Calculations on the neutral point defect Va_Gd in tetragonal GdSnO [P4/nmm] (24-atom host supercell, chemical potentials taken from the elemental phases) with r2SCAN (remark: doubtful: it includes the strain energy of another functional's geometry) yield a formation enthalpy of 6.60 eV. With r2SCAN+D3(BJ), we obtain for the neutral point defect Va_Se (site 2 of 5) in trigonal ZrTi4Se10 [P-3m1] (45-atom host supercell, chemical potentials taken from the elemental phases) a formation enthalpy of 2.37 eV. With r2SCAN, we obtain for the neutral point defect Va_Pt (next to 4 Ag and 8 Pt) in tetragonal Pt3Ag5 [P4/mmm] (32-atom cell, Pt-rich growth conditions) (remark: doubtful) a formation enthalpy of 0.82 eV. With PBEsol, we obtain for the neutral point defect Y_W in monoclinic NaYCoWO6 [P21] (40-atom host supercell, chemical potentials taken from the elemental phases) a formation enthalpy of -0.41 eV. Calculations on the neutral point defect Va_Bi (site 1 of 2) in tetragonal Sr8ZnBi5 [I-4] (28-atom host supercell, chemical potentials taken from the elemental phases) with r2SCAN yield a formation enthalpy of 2.68 eV. With r2SCAN, we obtain for the neutral point defect C_Si (4-fold site) in cubic Si8C7Ge [F-43m] (64-atom host supercell, chemical potentials taken from the elemental phases) a formation enthalpy of 5.32 eV. Calculations on the neutral point defect Va_Sb (site 2 of 5) in triclinic In5AlPSb5 [P1] (36-atom host supercell, chemical potentials taken from the elemental phases) with HSE06 (remark: doubtful: it includes the strain energy of another functional's geometry) yield a formation enthalpy of 3.44 eV. With HSE06, we obtain for the neutral point defect Va_H (11-fold site) in rhombohedral Ac2SH4 [R-3m] (49-atom host supercell, chemical potentials taken from the elemental phases) (remark: doubtful: it includes the strain energy of another functional's geometry) a formation enthalpy of 1.18 eV. Calculations on a neutral N vacancy in CaTaNO2 [I4/mcm] (40-atom cell, from the pure elements) with r2SCAN+SOC yield a formation enthalpy of 3.49 eV. With r2SCAN, we obtain for the neutral point defect Va_Mg in tetragonal MgZn5O6 [P-4m2] (48-atom host supercell, chemical potentials taken from the elemental phases) a formation enthalpy of 8.44 eV. With PBEsol, we obtain for the neutral point defect Va_Co (next to 6 Co, 1 Cu and 7 Ti) in rhombohedral Ti3Co4Cu [R-3m] (32-atom host supercell, chemical potentials taken from the elemental phases) a formation enthalpy of 1.45 eV. Calculations on the neutral point defect Va_Cu (8-fold site) in hexagonal MgCu5 [P6/mmm] (36-atom cell, Cu-rich growth conditions) with r2SCAN+rVV10 yield a formation enthalpy of 1.02 eV. Calculations on the neutral point defect Va_W in tetragonal WMo5Al2 [P-4m2] (32-atom host supercell, chemical potentials taken from the elemental phases) with r2SCAN yield a formation enthalpy of 3.43 eV. With LDA, we obtain for the neutral point defect Va_Fe in cubic K2FeO6I [Fm-3m] (40-atom host supercell, chemical potentials taken from the elemental phases) (remark: not the ground state; doubtful: it includes the strain energy of another functional's geometry) a formation enthalpy of 6.04 eV. With MACE-MPA-0+D3(BJ) (machine-learned potential), we obtain for the neutral point defect Li_i in elpasolite Cs2NaSbCl6 (30-atom host supercell, chemical potentials taken from the elemental phases) a formation enthalpy of -1.29 eV. With LDA, we obtain for the neutral point defect Sb_As in triclinic In4AsSb3 [P-1] (32-atom host supercell, chemical potentials taken from the elemental phases) (remark: doubtful: it includes the strain energy of another functional's geometry) a formation enthalpy of 0.08 eV.